Computed values

| compound | symmetry | case | theory | remark | result |
|---|---|---|---|---|---|
| layer of atomic N on the Mo(100) surface | - | nitrogen coverage 10.1 nm⁻² | r²SCAN+rVV10 on rescaled rev-vdW-DF2 geometries | the same calculation in rev-vdW-DF2 missed its lab check on pure metals | ⟨E_ads⟩ per N, reference NH3(g) − 3/2 H2(g), negative if exothermic -1.14 eV |
| alpha-Al2O3 | - | C_O-Si_Al, charge -3, atom: Si with 1 C at 1.70 Å and 2 O at 1.80 Å, part of the defect | HSE06 ΔSCF on r²SCAN geometries | such values missed their lab check; the frozen core may make Si's shifts 10 to 20% too large | ΔE_B(Si 2p) relative to Si_Al (q = +1) -6.28 eV |
| CHOH adsorbed on the Ru(0001) surface with 1.3 preadsorbed Cp ligands per nm² | - | 1.59 nm² surface supercell | RPBE//rev-vdW-DF2 | the same calculation in rev-vdW-DF2 missed its lab check on clean surfaces; an adsorbed state may be short-lived | formation energy referenced to gas-phase CH4, H2O and H2 2.07 eV |
| pristine GaN (10-10) facet | - | C atom (in C3H7O; bonded to 3 H and C; C-C 1.53 Å) of reacted iPrOH (split into C3H7O (on Ga) and H (on N)), adsorbed at an areal density of 1.01/nm² | r²SCAN ΔSCF on r²SCAN+rVV10 geometries | its lab check passed, but had no case like this; other products may be lower | C 1s binding energy (referenced to the vacuum level of the adsorbate-free surface, calibrated to one measured line) 289.31 eV |
| Ni at the Σ9 symmetric tilt grain boundary with [1-10] tilt axis and (114) habit plane in fcc Cu | - | solute swapped for a Cu atom 3.0 Å from the plane of the boundary, one per 1.08 nm² of boundary area | DFT-r2SCAN | this method missed its lab check | solute segregation energy, referenced to a substitutional site in bulk Cu (negative values favour segregation) 0.01 eV |
| gaseous Ge(Me-amd)2⁺ | - | doublet, cation of: bis(N,N'-dimethylacetamidinato)germanium | ωB97X-D3(BJ) | - | Hirshfeld charge of the germanium atom 0.49 e; Hirshfeld charge on each N,N'-dimethylacetamidinato ligand 0.25 e; Hirshfeld spin density on Ge 0.62; Hirshfeld spin population on each N,N'-dimethylacetamidinato ligand 0.19 |
| gaseous GeMe(CF3) | - | name: methyl(trifluoromethyl)germanium | binary-encounter-Bethe (BEB) theory on G0W0 levels//ωB97X-D3(BJ) | not checked against measurements | total ionisation cross section σ_ion for 10 eV electrons 0.0797 Å²; total ionisation cross section σ_ion for 12 eV electrons 0.477 Å²; total ionisation cross section σ_ion for 15 eV electrons 1.20 Å²; total ionisation cross section σ_ion for 20 eV electrons 3.21 Å²; total ionisation cross section σ_ion for 30 eV electrons 6.75 Å²; total ionisation cross section σ_ion for 50 eV electrons 10.1 Å² |
| the reaction AlH2(iPr-amd)* → AlH(iPr-amd)* + H* on Al-terminated Ni2Al3(10-11) | - | iPr-amd: N,N'-diisopropylacetamidinate | harmonic transition-state theory on optB88-vdW//rev-vdW-DF2 | the same calculation in rev-vdW-DF2 missed its lab check on barriers | log10 of the forward rate constant in s⁻¹ at 200 °C 9.5; log10 of the forward rate constant in s⁻¹ at 300 °C 10.5; log10 of the forward rate constant in s⁻¹ at 400 °C 11.2; log10 of the reverse rate constant in s⁻¹ at 300 °C, per site at unit coverages 5.6; log10 γ at 300 °C, γ = reaction probability per gas-surface collision 0.0 |
| gallium zinc oxide (amorphous, 1 Ga per 1 Zn) | - | O atom (bonded to 2 Ga and 1 Zn; 2.79 Å from the defect) (the higher in coupling of 2 such) at an O vacancy with one H 3.9 Å away (charge -1; as H on metal; the missing O was bonded to 3 Ga; the metals nearest to the vacant site are Ga at 1.3 Å, Ga at 1.5 Å, Zn at 1.8 Å, Zn at 3.2 Å and Zn at 3.3 Å) | HSE06 on r²SCAN geometries | such values missed their lab check; a learned potential made the glass; metals trap two of the electrons | ¹⁷O quadrupole coupling constant (C_Q) 5.45 MHz |
| the gas-phase dissociative electron attachment e⁻ + TaCl4(hfac) → TaCl3(hfac)⁻ + Cl | - | hfac: hexafluoroacetylacetonato | ωB97M-V//ωB97X-D3(BJ) | not checked against measurements | thermodynamic energy threshold E_thr at 0 K 0.47 eV |
| AlN | P63mc, No. 186 | periodically ordered alloy containing 1 Bi_N per 8 N lattice sites, B4 parent lattice, cell formula Al8N7Bi, cell symmetry P3m1, total charge 0, tensile axis [0001], uniaxial stress conditions | HSE06 on r²SCAN geometries | on a coarse k-mesh that may miss the band edges | energy gap E_g at the strain where the r2SCAN stress is largest (top of the filled states to bottom of the empty states, vanishing if the solute adds free electrons or holes) 0.60 eV |
| perovskite superlattice with BaTiO3 and BaSnO3 layered parallel to the (110) plane | - | P4mm phase, 1/1 cation-layer periodicity, no external stress | r²SCAN+rVV10 | not checked against measurements | effective coordination number (ECN) of tin 6; maximum displacement d_max of Sn from its ideal site 0.03 Å; average Ti–ligand bond length 1.942 Å; minimum bond length around Ti 1.816 Å; effective coordination number (ECN) of titanium 5.2; maximum displacement d_max of Ti from its ideal site 0.18 Å |
| NiAl | Pm-3m, No. 221 | antimony diffusion via vacancies, starting from Sb_Ni + V_Ni, lowest-energy pair with Sb moved to the Al site | optB86b-vdW on r²SCAN geometries | not checked against measurements; an upper bound; activation energies built on it missed their lab check | 3D migration barrier 2.31 eV; peak energy of the highest impurity–vacancy exchange step, measured from the most strongly bound impurity–vacancy pair 1.15 eV |
| polar orthorhombic (Pca21) Hf0.5Zr0.5O2 with La on 6.25% of the cation sites and Cl on 3.12% of the anion sites | - | stress-free, one quasi-random Hf15Zr15La2O62Cl2 cell, single domain, axis 1 the long one and 3 along the polarization as counted from fluorite | DFT-PBEsol | not checked against measurements | piezo coefficient d33 -2.7 pm/V; piezo coefficient d31 -2.4 pm/V; piezo coefficient d32 -3.1 pm/V; piezo coefficient d15 -2.7 pm/V; piezo coefficient d24 8.9 pm/V; film piezoelectric modulus d33,f under substrate clamping, along c -4.51 pm/V |
| intermediate of the H2F3⁻ anion breaking the Si-N linkage in the SiN_x cluster model Si(OH)3-NHSi(OH)3 in aqueous solution | - | 3 further explicit waters, etchant at 1 mol/L, associative path; at this point: adduct | ωB97M-V/SMD//B3LYP-D4 | - | Si-N WBO (bond to leaving group) 0.39; net atomic charge of the silicon centre from intrinsic atomic orbitals 1.90 e; q_IAO(leaving N) -0.96 e; Wiberg bond index (WBI) for the new Si-F bond 0.52 |
| amorphous SiO2 with 4.1 OH/nm² | - | band of the torsion of OH bonded to Si (one mode per cell) at the reacting site before the step O-H* + Si(nPr)(OMe)3 → O-Si(OMe)3* + C3H8, 1.5 nm² supercell | r²SCAN+rVV10 | such values missed their lab check in r2SCAN+rVV10; one small patch, and a learned potential made the glass; less sure, as it couples to atoms that were held | harm. freq. 504 cm^-1; harmonic freq. (deuterated, H → D) 365 cm^-1 |